CaAg2Zn2 (I4/mmm, #139); r2SCAN meta-GGA; density of states within about 0.2 eV of the Fermi level: 0.411 states/eV per atom; shear modulus (Hill average): 18.97 GPa; Young's modulus (Hill average): 51.84 GPa; elastic constant C11: 74.74 GPa; elastic constant C12: 52.50 GPa; elastic constant C13: 61.06 GPa
BaSrPdZn (R3m, #160), in the BaSrPdAl lattice; rev-vdW-DF2; density of states within about 0.2 eV of the Fermi level: 0.719 states/eV per atom
Sc3ZnAl3Ge2 (P-62m); r2SCAN meta-GGA; density of states within about 0.2 eV of the Fermi level: 0.450 states/eV per atom
TaFeIr2 (I-4m2, #119), in the CrFeIr2 lattice; HSE06 hybrid DFT; density of states within about 0.2 eV of the Fermi level: 0.258 states/eV per atom; spin polarisation near the Fermi level: -13.35 %; largest spin moment on one atom: 3.324 μB
Hf4C3N (P4/mmm, #123); DFT (PBEsol); density of states within about 0.2 eV of the Fermi level: 0.185 states/eV per atom; shear modulus (Hill average): 201.2 GPa; Young's modulus (Hill average): 479.0 GPa; elastic constant C11: 516.6 GPa; elastic constant C12: 148.8 GPa; elastic constant C13: 110.1 GPa
Mn2B2Si (Cmmm), -2.4% biaxial strain in the (001) plane; DFT (PBEsol); density of states within about 0.2 eV of the Fermi level: 0.619 states/eV per atom; energy relative to the unstrained cell: 20.48 meV/atom; mean in-plane stress, positive in tension: -16.34 GPa
La2Co4Bi3As (Amm2, #38); BLYP; density of states within about 0.2 eV of the Fermi level: 0.896 states/eV per atom; spin polarisation near the Fermi level: -36.93 %; largest spin moment on one atom: 0.940 μB
TaPt2Al (P4/mmm); HSE06 hybrid DFT; density of states within about 0.2 eV of the Fermi level: 0.484 states/eV per atom; mean Fermi velocity: 5.964 10⁵ m/s; elastic constant C11: 195.9 GPa; elastic constant C12: 264.9 GPa; elastic constant C13: 232.8 GPa; elastic constant C33: 267.7 GPa
Cu3Si2 (R-3m, #166), [0001], [1-100] shear strain component = +2.25%; optB88-vdW; density of states within about 0.2 eV of the Fermi level: 0.270 states/eV per atom
Hf4AsN2S (P-6m2, #187); DFT (PBEsol); density of states within about 0.2 eV of the Fermi level: 0.356 states/eV per atom; shear modulus (Hill average): 109.6 GPa; Young's modulus (Hill average): 277.3 GPa; elastic constant C11: 301.3 GPa; elastic constant C12: 122.1 GPa; elastic constant C13: 148.6 GPa
CrAgTe4 (P2/m, #10); DFT (PBEsol) (remark: not the ground state); density of states within about 0.2 eV of the Fermi level: 0.422 states/eV per atom; spin polarisation near the Fermi level: -17.86 %; shear modulus (Hill average): 17.78 GPa; Young's modulus (Hill average): 45.82 GPa; largest spin moment on one atom: 2.733 μB; Poisson's ratio (Hill average): 0.289
Rh2Cu3 (R-3m, #166), biaxial ε_∥ = +1%, (0001) plane; HSE06 hybrid DFT; density of states within about 0.2 eV of the Fermi level: 0.579 states/eV per atom; energy relative to the unstrained cell: 2.643 meV/atom; mean in-plane stress, positive in tension: 3.262 GPa
ordered Hf3Te0.5Se1.5 (Amm2, #38), biaxial ε_∥ = +0.5%, (001) plane; r²SCAN+D3(BJ); density of states within about 0.2 eV of the Fermi level: 0.326 states/eV per atom; energy relative to the unstrained cell: 0.890 meV/atom; mean in-plane stress, positive in tension: 1.270 GPa
δ′-Ti2N (I41/amd), +1% biaxial strain in the (001) plane; DFT (PBEsol); density of states within about 0.2 eV of the Fermi level: 0.437 states/eV per atom; energy relative to the unstrained cell: 3.640 meV/atom; mean in-plane stress, positive in tension: 4.593 GPa
TaTiNb4Si4 (P4/m, #83), biaxial ε_∥ = +0.5%, (001) plane; LDA (VWN); density of states within about 0.2 eV of the Fermi level: 0.572 states/eV per atom
Nb4PdAg (Cmmm), on the lattice of Zr4PdAg; r²SCAN+SOC; density of states within about 0.2 eV of the Fermi level: 1.766 states/eV per atom